First-principles data

PET-MAD-S 1.6 (machine-learned potential) run on HfSnSe2Te2, atomically thin sheet, both in-plane lattice constants changed by +3% finished: elastic strain energy = 14.44 meV atom⁻¹, average in-plane stress (tensile positive) = 1.635 N/m
PET-MAD-S 1.6 (machine-learned potential) run on Al3P2As (Pmm2), +3.6% shear strain between [001] and [100] finished: elastic strain energy = 5.187 meV atom⁻¹, shear stress σ_s = 2.151 GPa
GFN1-xTB (tight binding) run on GaAlP2 (P-4m2, tetragonal), uniaxially strained by -0.75% along [100] finished: elastic strain energy = 0.403 meV atom⁻¹, uniaxial stress (tension positive) = -0.786 GPa
MEAM (force field) run on Fe3Co2Ni (P4/mmm, tetragonal), biaxially strained by -3.6% in the (001) plane, cell otherwise fixed finished: elastic strain energy = 43.27 meV atom⁻¹, half-trace of the in-plane stress tensor (compression negative) = -18.11 GPa
EAM (force field) run on MoCo9 (P-6m2, hexagonal), +1.6% (0001) biaxial strain finished: elastic strain energy = 5.416 meV atom⁻¹, half-trace of the in-plane stress tensor (compression negative) = 4.455 GPa
GGA-PBE run on GaP (gallium(III) phosphide), +0.8% (001) biaxial strain finished: elastic strain energy = 0.991 meV atom⁻¹, half-trace of the in-plane stress tensor (compression negative) = 1.038 GPa
MACE-MPA-0 (machine-learned potential) run on Pb2HfTiO6 (P4mm, tetragonal), +1.5% (100) biaxial strain finished: elastic strain energy = 3.766 meV atom⁻¹, half-trace of the in-plane stress tensor (compression negative) = 2.794 GPa
r²SCAN run on BiAlO3 (R3m, rhombohedral), -1.2% (0001) biaxial strain finished: elastic strain energy = 4.418 meV atom⁻¹, half-trace of the in-plane stress tensor (compression negative) = -5.000 GPa
PBE+D3(BJ) run on Hf4Se7Te (Pm, monoclinic), +1% (001) biaxial strain finished: elastic strain energy = 1.870 meV atom⁻¹, half-trace of the in-plane stress tensor (compression negative) = 1.206 GPa
MACE-MPA-0 (machine-learned potential) run on β-quartz silicon dioxide, -1% (10-10) biaxial strain finished: elastic strain energy = 1.880 meV atom⁻¹, half-trace of the in-plane stress tensor (compression negative) = -2.158 GPa
r²SCAN run on ScAl2GaO6 (R3, rhombohedral), +2.25% shear deformation between [1-100] and [0001] finished: elastic strain energy = 1.590 meV atom⁻¹, shear stress σ_s = 2.326 GPa
PBEsol+D3(BJ) run on MgZnO2 (R3m, rhombohedral), -2.25% (10-10) biaxial strain finished: elastic strain energy = 6.936 meV atom⁻¹, half-trace of the in-plane stress tensor (compression negative) = -4.118 GPa